Calculated properties

Formula & Space group & Functional & Highest zone-centre vibration of the computed cell [cm⁻¹] & Poisson's ratio (Hill average) & Longitudinal speed of sound in a polycrystal [km/s] & Transverse speed of sound in a polycrystal [km/s] & Elastic Debye temperature [K] \\
\hline
B2 TiRu & Pm-3m & GGA-PBEsol & 277.5 & 0.284 & 6.684 & 3.668 & 503.7 \\